Crystal; Space group; Case; Functional; Remark; Defect formation energy [eV]
Ca₂Ni₃AgSb₄; P4̄m2; neutral antimony vacancy (site 2 of 3), pure-element reservoirs, 30-atom supercell; GGA-PBEsol; -; 1.51
ScInN₂; C2/c; neutral nitrogen self-interstitial, pure-element reservoirs, 32-atom supercell; HSE06; doubtful: it includes the strain energy of another functional's geometry; 3.86
In₂GaAl₃Sb₆; Pmm2; neutral indium vacancy, pure-element reservoirs, 48-atom supercell; r²SCAN+rVV10; doubtful; 2.50
Ba₄SrAu₂O₈; I4/mmm; neutral barium self-interstitial, pure-element reservoirs, 30-atom supercell; HSE06; doubtful: it includes the strain energy of another functional's geometry; 0.56
Hf₆RhSn₂; P6̄2m; neutral hafnium-on-tin antisite defect, pure-element reservoirs, 27-atom supercell; HSE06; doubtful: it includes the strain energy of another functional's geometry; 1.63
ScIn6GaN8; C2/m; neutral Ga-on-In antisite (site 2 of 3), 32-atom cell, from the pure elements; r²SCAN; doubtful: the cells may differ in a second way, such as a distortion that only some of them made, so their differences needn't come from the stated change; -0.11
SrNb₆Sn₆; P6/mmm; neutral tin vacancy (site 2 of 3), pure-element reservoirs, 26-atom supercell; SevenNet-0 (machine-learned potential); -; 2.46
Cd₅S₂Se₃; Cm; neutral selenium vacancy (site 2 of 3), pure-element reservoirs, 30-atom supercell; GGA-PBEsol; -; 2.57
Fe₄CoPd₂Ni; P4/mmm; neutral nitrogen interstitial defect, pure-element reservoirs, 32-atom supercell; GGA-PBEsol; -; -0.91
TiSn₃S₆Se₂; R3̄m; neutral sulfur vacancy, pure-element reservoirs, 24-atom supercell; HSE06; doubtful: it includes the strain energy of another functional's geometry; 1.08
Cu₃Si; C2/m; neutral copper vacancy (site 2 of 3), 32-atom cell, Cu-rich growth conditions; HSE06; doubtful: it includes the strain energy of another functional's geometry; 0.70
TlCuSe; P4/nmm; neutral Se vacancy, 24-atom cell, from the pure elements; LDA; doubtful: it includes the strain energy of another functional's geometry; 1.75
HfTiMoNi; F-43m; neutral Ni-on-Ti antisite, 32-atom cell, from the pure elements; SevenNet-0 (machine-learned potential); -; 1.20
Zn₃S₂Te; Imm2; neutral zinc vacancy (next to 3 S and 1 Te), pure-element reservoirs, 30-atom supercell; r²SCAN+D3(BJ); -; 3.27
YGa₆; P4/nbm; neutral gallium self-interstitial, 28-atom cell, Ga-rich growth conditions; vdW-DF3-opt1; doubtful: it includes the strain energy of another functional's geometry; 1.15
tungstenite (WS₂); P6₃/mmc; neutral sulfur self-interstitial, 24-atom cell, W-rich growth conditions; r²SCAN+D3(BJ); doubtful: the cells may differ in a second way, such as a distortion that only some of them made, so their differences needn't come from the stated change; 4.43
TaNb5AsP5; P1; neutral P interstitial, 48-atom cell, from the pure elements; MACE-MPA-0 (machine-learned potential); -; 2.04
AgSO₄; P1̄; neutral oxygen vacancy (site 4 of 4), pure-element reservoirs, 36-atom supercell; GGA-PBEsol; -; 1.84
Mo2Rh5Co; Amm2; neutral O interstitial, 32-atom cell, from the pure elements; HSE06; doubtful: it includes the strain energy of another functional's geometry; 0.66
Sn₃Ge₃Si₁₀; Cm; neutral tin vacancy (next to 3 Ge and 1 Sn), pure-element reservoirs, 32-atom supercell; GGA-PBEsol; -; 1.88
AlB₂P₃; P3m1; neutral aluminum-on-phosphorus antisite defect (site 4 of 6), pure-element reservoirs, 36-atom supercell; SCAN+rVV10; doubtful: it includes the strain energy of another functional's geometry; 2.50
Zr₂S; P6₃/mmc; neutral zirconium vacancy, 24-atom cell, S-rich growth conditions; r²SCAN+SOC; doubtful: it includes the strain energy of another functional's geometry; 1.31
Y6Au5Sn; Cmmm; neutral Sn-on-Au antisite (site 2 of 3), 36-atom cell, from the pure elements; rev-vdW-DF2; doubtful: it includes the strain energy of another functional's geometry; 0.73
Ag₂RhCl₆; R3̄; neutral oxygen interstitial defect, pure-element reservoirs, 36-atom supercell; GGA-PBEsol; doubtful: it includes the strain energy of another functional's geometry; 2.16